r²SCAN predicts that LaTeF in No. 62 has a formation energy of -3.04 eV per atom. r²SCAN gives elpasolite Rb2NaGaF6 a formation energy of -3.09 eV per atom.